Q: What does DFT (PBE) give for lead(II) zirconate (Amm2)?
A: The ΔE relative to Pm-3m is -42.29 meV/atom.